Simulation summary

Compound  Case  Method  Remark  Result
clean rutile TiO2(110)  Si atom (in Cl3Si; bonded to 3 Cl, and to Ti of the surface) of the adsorbed product of the step Si2Cl6 → SiCl3* + SiCl3* (SiCl3 = trichlorosilyl), at a coverage of 0.87/nm²  PBEsol ΔSCF on r2SCAN+rVV10 geometries  not checked against measurements; the product may have lower forms  ΔEB(Si 2p3/2) relative to Si coordinated by 3 Cl and one Si in Si2Cl6 gas -2.16 eV
pristine Ir(111)  Si atom (bonded to 3 H, and to Ir of the surface) of intact adsorbed SiH3, at a coverage of 0.98/nm²  PBEsol ΔSCF on r2SCAN+rVV10 geometries  not checked against measurements; at best metastable, as a reacted form is lower  shift in Si 2p3/2 core ionisation energy (binding energy plus adsorbate-free surface work function) relative to silicon attached to 4 H in SiH4 gas -2.60 eV
bare β-Si3N4(0001)  Si atom (bonded to 3 C and N; Si-C 1.86 to 1.88 Å, Si-N 1.88 Å) of intact adsorbed SiMe3(NHSiMe3), coverage 0.67 per nm²  HSE06 ΔSCF on r2SCAN+rVV10 geometries  not checked against measurements; the surface is metastable, as it has a lower form; at best metastable, as a reacted form is lower  shift in Si 2p3/2 binding energy relative to Si bonded to N and 3 C in SiMe3(NHSiMe3) gas 1.02 eV
clean wurtzite ZnO(10-10)  Si atom (in Cl3Si; bonded to 3 Cl, and to Zn of the surface) of the adsorbed product of the step SiCl3* → SiCl2* + Cl* (earlier: Si2Cl6 dissociates at its bond to SiCl3; SiCl3 = trichlorosilyl), at a coverage of 0.75/nm²  PBEsol ΔSCF on r2SCAN+rVV10 geometries  not checked against measurements; the product may have lower forms  ΔEB(Si 2p3/2) relative to Si coordinated by 3 Cl and one Si in Si2Cl6 gas -2.04 eV
hydroxylated monoclinic HfO2(-111) slab carrying 2.3 terminal OH groups, 2.3 bridging OH groups and 2.3 H2O molecules per square nanometer of surface  Si atom (in C4H12NSi; bonded to 2 H and N, and to O of the surface) of the adsorbed product of the step O-H* + SiH2(NEt2)2 → O-SiH2(NEt2)* + HNEt2, at a coverage of 0.76/nm²  HSE06 ΔSCF on r2SCAN+rVV10 geometries  not checked against measurements; the product may have lower forms  core-electron binding-energy shift, Si 2p3/2, relative to Si bonded to 2 H and 2 N in SiH2(NEt2)2 gas -0.22 eV
pristine Mo(110)  Si atom (bonded to 2 H and 2 N, and to 4 Mo of the surface) of intact adsorbed SiH2(NHtBu)2, at a coverage of 0.65/nm²  PBEsol ΔSCF on r2SCAN+rVV10 geometries  not checked against measurements; at best metastable, as a reacted form is lower  core-level Si 2p3/2 binding-energy shift (relative to Si bonded to 2 H and 2 N in gaseous SiH2(NHtBu)2, after adding the adsorbate-free surface's work function) -0.69 eV
Si(100)-(2×1) with one OH and one H coadsorbed on each dimer in a non-alternating arrangement along the row  Si atom (bonded to 2 Cl, and to O of the surface) of intact adsorbed SiCl2, at a coverage of 0.85/nm²  HSE06 ΔSCF on r2SCAN+rVV10 geometries  not checked against measurements; the surface is metastable, as it has a lower form; at best metastable, as a reacted form is lower  Si 2p3/2 core-level shift with respect to Si bound to 2 Cl atoms in gaseous SiCl2 -2.99 eV
α-cristobalite SiO2(101) with 2.4 OSiMe3 and 2.4 OH per nm²  Si atom (in a molecule with no bond to the surface; bonded to 3 O and C) of intact adsorbed Si(nPr)(OMe)3, coverage 0.61 per nm²  PBEsol ΔSCF on r2SCAN+rVV10 geometries  not checked against measurements; one of several forms of this termination  core-level Si 2p3/2 binding-energy shift (relative to Si bonded to 3 O and C in gaseous Si(nPr)(OMe)3) -0.33 eV
pristine β-Ga2O3(010)  Si atom (in C3H9Si; bonded to 3 C, and to O of the surface) of reacted SiHMe3 (split into C3H9Si (on O) and H (on Ga)), at a coverage of 0.73/nm²  r2SCAN ΔSCF on r2SCAN+rVV10 geometries  not checked against measurements; the surface is metastable, as it has a lower form; other products may be lower  core-level Si 2p3/2 binding-energy shift (relative to Si bonded to H and 3 C in gaseous SiHMe3) 0.59 eV; initial-state part of the Si 2p3/2 shift (relative to Si bonded to H and 3 C in gaseous SiHMe3) 1.52 eV; final-state (screening) part of the Si 2p3/2 shift (relative to Si bonded to H and 3 C in gaseous SiHMe3) -0.93 eV
bare Ta(110)  Si atom (in SiH; bonded to H, and to 4 Ta of the surface) of the adsorbed product of the step SiH3* → SiH2* + H* (earlier: SiH4 dissociates at its bond to H), coverage 0.81 per nm²  r2SCAN ΔSCF on r2SCAN+rVV10 geometries  not checked against measurements; the product may have lower forms  shift in Si 2p3/2 core ionisation energy (binding energy plus adsorbate-free surface work function) relative to silicon attached to 4 H in SiH4 gas -3.47 eV; initial-state Si 2p3/2 binding energy shift (vs. Si bound to 4 H in gaseous SiH4, work function of the adsorbate-free surface added) 0.54 eV; final-state (FS) term of the Si 2p3/2 CLS (ref. Si bound to 4 H in SiH4 gas, adsorbate-free surface WF added) -4.01 eV
clean In2O3(111) (bixbyite, space group Ia-3)  Si atom (in H2ISi; bonded to 2 H and I, and to O of the surface) of reacted SiH2I2 (split into H2ISi (on O) and I (on In)), at a coverage of 0.56/nm²  r2SCAN ΔSCF on r2SCAN+rVV10 geometries  not checked against measurements; other products may be lower  Si 2p3/2 CLS (reference: Si bonded to 2 H and 2 I in SiH2I2 gas) -0.59 eV; ΔEB(Si 2p3/2), initial-state part (vs. Si bound to 2 H and 2 I in gas-phase SiH2I2) 0.18 eV; final-state contribution to the Si 2p3/2 core-level shift relative to Si bonded to 2 H and 2 I in gas-phase SiH2I2 -0.77 eV
pristine Al(111)  Si atom (bonded to 3 H and N) of intact adsorbed SiH3(NMe2), at a coverage of 0.91/nm²  r2SCAN ΔSCF on r2SCAN+rVV10 geometries  not checked against measurements  core-level Si 2p3/2 binding-energy shift (relative to Si bonded to 3 H and N in gaseous SiH3(NMe2), after adding the adsorbate-free surface's work function) -0.81 eV; initial-state part of the Si 2p3/2 shift (relative to Si bonded to 3 H and N in gaseous SiH3(NMe2), after adding the adsorbate-free surface's work function) 1.58 eV; final-state (screening) part of the Si 2p3/2 shift (relative to Si bonded to 3 H and N in gaseous SiH3(NMe2), after adding the adsorbate-free surface's work function) -2.39 eV
bare GaN(10-10)  Si atom (in H7NSi3; bonded to 2 H and N, and to N of the surface; one of 2 alike) of reacted trisilylamine (split into H7NSi3 (on N) and 2 × H (on Ga)), coverage 1.01 per nm²  r2SCAN ΔSCF on r2SCAN+rVV10 geometries  not checked against measurements; other products may be lower  Si 2p3/2 BE shift from the gas-phase SiH3(NSi2H6) value for Si with bonds to 3 H and N -0.60 eV; initial-state component of the Si 2p3/2 core-level binding energy shift, referenced to Si bonded to 3 H and N in isolated gas-phase SiH3(NSi2H6) 1.20 eV; ΔEFS(Si 2p3/2) vs. Si(3 H, N) in SiH3(NSi2H6)(g) -1.80 eV
hydroxylated α-Al2O3(1-102), with 4.1 terminal OH and 4.1 bridging OH per nm²  Si atom (in ClH2Si; bonded to 2 H and Cl, and to O of the surface) of reacted SiH2Cl2 (split into ClH2Si (on O) and Cl (on Al)), coverage 0.82 per nm²  PBEsol ΔSCF on r2SCAN+rVV10 geometries  not checked against measurements; other products may be lower  Si 2p3/2 CLS (reference: Si bonded to 2 H and 2 Cl in SiH2Cl2 gas) -0.75 eV